Within PBEsol, GeO$_8$Pb$_3$ (R-3) (remark: doubtful: the cell and its end members may not have kept one structure) is found to have an energy of mixing from PbO2 and GeO2 in the Pa-3 structure of 9.086 meV/atom. Hg$_4$MgS$_5$SeZn (Cm) was studied in PET-OMAD-S (machine-learned potential), where its transverse speed of sound in a polycrystal equals 1.610 km/s and its elastic Debye temperature equals 186.8 K. Within HSE06, Au$_2$GaSb (R3m) is found to have a density of states within about 0.2 eV of the Fermi level of 0.308 states/eV per atom and a mean Fermi velocity of 11.34 10⁵ m/s. Within AK13, Ga$_3$S$_2$SbSe$_4$ (Cm) is found to have a mean electron mass of 0.56 m_e.